Computed values

W6Cu7 (R-3m), uniaxial strain ε = +3% along [1-100] by SevenNet-0 (machine-learned potential) → mean atomic volume 13.4 Å³/atom